Compound & Theory & Remark & Result \\
\hline
P63/mmc Hf(0001) on P3121 IrGe4(0001) & r²SCAN+rVV10 & - & work of interfacial separation 4.04 J m⁻²; shortest distance across the interface 2.63 Å; CPD 0.0536 eV \\
Pnma NiSi(111) on P21/c Mg3P2O8(011) & r²SCAN+rVV10 with HSE06 band edges & this method failed a lab check: a barrier's change between two metals on one substrate & n-type Schottky barrier 2.83 eV; p-type Schottky barrier 4.41 eV \\
hexagonal Pm(0001) on top of anti-K2NiF4-type Ca4P2O(001) & r²SCAN+rVV10 & - & shortest distance across the interface 2.90 Å; interface dipole 1.10 eV \\
tetragonal LaCuOS(102) on top of orthorhombic MoO3(100) & r²SCAN+rVV10 & - & work of interfacial separation 0.842 J m⁻²; shortest distance across the interface 2.47 Å; interface dipole -2.39 eV \\